Computed values

With PBE0-D3(BJ) on r2SCAN+rVV10 geometries, we obtain for the reaction Si-C + H2 → Si-H + H-C of one molecule with one Si-C bond in amorphous SiOCN containing 11 atomic percent hydrogen (modeled as Si₄₀O₄₀N₁₈C₁₀H₁₄) (at one 1.83 Å bond picked as typical, with the attacked Si bonded to 1 O, 1 N and 2 C, and the leaving C to 4 Si at angles of 105°, 107° and 117° to the bond) (remark: not checked against measurements; the glass is a bond-switching model) an energy of the molecular precursor state relative to the gas-phase molecule plus the empty glass of -0.16 eV.
Calculations on the reaction Si-O + NH3 → Si-NH2 + H-O of one molecule with one Si-O bond in SiO₂ (amorphous) (one representative site, d(Si–O) = 1.61 Å, ∠Si–O–Si = 158°, attacked Si bound to 4 O, leaving O to 2 Si) with rev-vdW-DF2 on r2SCAN+rVV10 geometries (remark: not checked against measurements; a learned potential made the glass; other bonds change too) yield an energy of the molecular precursor state relative to the gas-phase molecule plus the empty glass of -0.60 eV.
With PBE0-D3(BJ) on r2SCAN+rVV10 geometries, we obtain for the reaction Si-N + H2S → Si-SH + H-N of one molecule with one Si-N bond in non-crystalline SiCN hydrogenated to 39 at.% H (cell formula Si₃₆N₂₂C₂₈H₅₄) (at a representative 1.81 Å Si–N bond, attacked Si coordinated by 1 H, 1 N and 2 C, leaving N by 3 Si at 109° and 123° to the bond) (remark: not checked against measurements; the glass is a bond-switching model; includes a lasting rearrangement of the glass) an energy of the molecular precursor state relative to the gas-phase molecule plus the empty glass of -0.02 eV.
With r2SCAN on r2SCAN+rVV10 geometries, we obtain for the reaction Si-Si + H2O → Si-OH + H-Si of one molecule with one Si-Si bond in a-SiC:H with 42 at.% H (modeled as Si₄₀C₄₄H₆₀) (local environment of one typical 2.4 Å bond: 1 H, 1 C and 2 Si around the attacked Si, 3 C and 1 Si around the departing Si, with angles of 89°, 111° and 119° to the bond at the latter) (remark: not checked against measurements; the glass is a bond-switching model) an energy of the molecular precursor state relative to the gas-phase molecule plus the empty glass of -0.29 eV.